DFT results

amorphous InGaZnO4 (cooled at 270 K/ps), In atom (with a share of the trapped electrons; neighbours O at 2.07, 2.17 and 2.43 Å; nearest metal Zn at 2.87 Å; 2.94 Å from the defect) at an O vacancy holding one H (charge -1; as H on metal; the missing O was bonded to 1 In, 1 Ga and 2 Zn; nearest metals Ga at 1.9 Å, Zn at 2.4 Å, Zn at 2.5 Å, In at 2.9 Å and Ga at 3.4 Å) by HSE06 ΔSCF on r2SCAN geometries (remark: not checked against measurements; a learned potential made the glass; it may ionize in a larger cell; metals trap two of the electrons, and in HSE06 such forms are almost never as stable as charge +1; without the cell's charged background, about 0.2 eV higher per unit of positive charge) => core-level In 3d binding-energy shift (relative to its element's mean in the defect-free film) -0.75 eV